Within LDA, a neutral cobalt vacancy (VCo) (4-fold site) in Co₅NiSe₈ (I4̄m2) (relative to the pure elements, supercell of 28 atoms) (remark: doubtful: it includes the strain energy of another functional's geometry) is found to have an E_form of 0.5 eV. A neutral C vacancy (site 3 of 5) in Zr2Ta2WC5 (Cm) (30-atom cell, from the pure elements) was studied in PBEsol, where its E_form equals 0.8 eV. A neutral titanium vacancy (VTi) (8-fold site) in Ti₃Mo₂Si₃ (Amm2) (relative to the pure elements, supercell of 32 atoms) was studied in r2SCAN+SOC (remark: doubtful: it includes the strain energy of another functional's geometry), where its E_form equals 2.5 eV. Within HSE06, a neutral copper interstitial (Cuᵢ) in ordered Mg₀.₅Zn₀.₅O (P6₃mc) (relative to the pure elements, supercell of 32 atoms) (remark: doubtful: it includes the strain energy of another functional's geometry) is found to have an E_form of 4.6 eV.